DFT results

CrSi (space group P4/nmm) | DFT (r2SCAN) | net spin moment 0.00 μB per atom
calcite-type BFeO$_3$ | r2SCAN+U | net spin moment 0.00 μB per atom
InGa4N5 (space group P3m1) | DFT (r2SCAN) | net spin moment 0.00 μB per atom
CuGaPd$_2$ (space group P4/mmm) | DFT (r2SCAN) | net spin moment 0.00 μB per atom